{"compound": "Lu2Co2O7", "space_group": "Fd-3m", "method": "DFT (r2SCAN)", "shear modulus [GPa]": 100, "Young's modulus [GPa]": 260}
{"compound": "MoGaGe2", "space_group": "I4/mmm", "method": "r²SCAN+rVV10", "shear modulus [GPa]": 64, "Young's modulus [GPa]": 164}
{"compound": "Zr4Al2C5", "space_group": "P-3m1", "method": "DFT (r2SCAN)", "shear modulus [GPa]": 146, "Young's modulus [GPa]": 352}
{"compound": "PdSi9", "space_group": "P-3m1", "method": "DFT (r2SCAN)", "shear modulus [GPa]": 61, "Young's modulus [GPa]": 153}
{"compound": "K3NaIr8Zn4Ge8", "space_group": "P4mm", "method": "r²SCAN+rVV10", "shear modulus [GPa]": 30, "Young's modulus [GPa]": 75}
{"compound": "Ta2Te2O11", "space_group": "P-1", "method": "DFT (r2SCAN)", "shear modulus [GPa]": 82, "Young's modulus [GPa]": 191}
{"compound": "CaY8Mn7O24", "space_group": "P-1", "method": "r²SCAN+U", "shear modulus [GPa]": 72, "Young's modulus [GPa]": 189}
{"compound": "KSr2Ni2Ir4Ge2Si2As2", "space_group": "I4/mmm", "method": "DFT (r2SCAN)", "shear modulus [GPa]": 46, "Young's modulus [GPa]": 114}
{"compound": "LiInF4", "space_group": "Pbcn", "method": "r²SCAN+rVV10", "shear modulus [GPa]": 38, "Young's modulus [GPa]": 98}
{"compound": "Nb4O3N", "space_group": "Pm-3n", "method": "DFT (r2SCAN)", "shear modulus [GPa]": 158, "Young's modulus [GPa]": 395}
{"compound": "Ni3Ir2Zn4GeSb", "space_group": "Cmmm", "method": "DFT (r2SCAN)", "shear modulus [GPa]": 38, "Young's modulus [GPa]": 93}
{"compound": "Os3Ge4As3", "space_group": "Im-3m", "method": "DFT (r2SCAN)", "shear modulus [GPa]": 119, "Young's modulus [GPa]": 291}
{"compound": "Y2Ge5", "space_group": "Immm", "method": "DFT (r2SCAN)", "shear modulus [GPa]": 53, "Young's modulus [GPa]": 131}
{"compound": "LiMg7GeV15O32", "space_group": "R3", "method": "r²SCAN+U", "shear modulus [GPa]": 69, "Young's modulus [GPa]": 181}
{"compound": "HfAl2", "space_group": "Fd-3m", "method": "DFT (r2SCAN)", "shear modulus [GPa]": 106, "Young's modulus [GPa]": 250}
{"compound": "Cd31CmPTe23S8", "space_group": "Cm", "method": "r²SCAN+rVV10", "shear modulus [GPa]": 14, "Young's modulus [GPa]": 37}
{"compound": "Na3Ga2(PO4)3", "space_group": "Ia-3d", "method": "DFT (r2SCAN)", "shear modulus [GPa]": 74, "Young's modulus [GPa]": 186}
{"compound": "Li4Mg2Mn2Sc3AlO12", "space_group": "C2", "method": "r²SCAN+U", "shear modulus [GPa]": 95, "Young's modulus [GPa]": 234}
{"compound": "Mn2C", "space_group": "Pbcn", "method": "DFT (r2SCAN)", "shear modulus [GPa]": 92, "Young's modulus [GPa]": 231}
{"compound": "Fe3Ga4", "space_group": "C2/m", "method": "DFT (r2SCAN)", "shear modulus [GPa]": 66, "Young's modulus [GPa]": 169}
{"compound": "SrPd3O4", "space_group": "Pm-3n", "method": "DFT (r2SCAN)", "shear modulus [GPa]": 71, "Young's modulus [GPa]": 186}
{"compound": "Zr2TaC3", "space_group": "P-3m1", "method": "DFT (r2SCAN)", "shear modulus [GPa]": 200, "Young's modulus [GPa]": 479}
{"compound": "Nb31VGe15B", "space_group": "Cm", "method": "DFT (r2SCAN)", "shear modulus [GPa]": 101, "Young's modulus [GPa]": 258}
{"compound": "LaThNiN", "space_group": "Cmcm", "method": "DFT-LDA", "shear modulus [GPa]": 50, "Young's modulus [GPa]": 129}
{"compound": "RuRh7As4", "space_group": "P-43m", "method": "DFT (r2SCAN)", "shear modulus [GPa]": 74, "Young's modulus [GPa]": 199}
{"compound": "NiCu2Be3", "space_group": "P-3m1", "method": "DFT (r2SCAN)", "shear modulus [GPa]": 79, "Young's modulus [GPa]": 205}
{"compound": "ordered Sn0.1Si0.9", "space_group": "Imm2", "method": "DFT (r2SCAN)", "shear modulus [GPa]": 62, "Young's modulus [GPa]": 151}
{"compound": "LiLaCo26Ni14Al4B12", "space_group": "R3m", "method": "DFT (r2SCAN)", "shear modulus [GPa]": 97, "Young's modulus [GPa]": 252}
{"compound": "LaTe3", "space_group": "Cmcm", "method": "r²SCAN+D4", "shear modulus [GPa]": 23, "Young's modulus [GPa]": 57}
{"compound": "MnP-type tungsten phosphide", "method": "DFT (r2SCAN)", "shear modulus [GPa]": 129, "Young's modulus [GPa]": 326}
{"compound": "Sr11YTi8O28", "space_group": "Cm", "method": "r²SCAN+rVV10", "shear modulus [GPa]": 85, "Young's modulus [GPa]": 215}
{"compound": "Mn3Pd6Pb", "space_group": "C2/m", "method": "DFT (r2SCAN)", "shear modulus [GPa]": 54, "Young's modulus [GPa]": 143}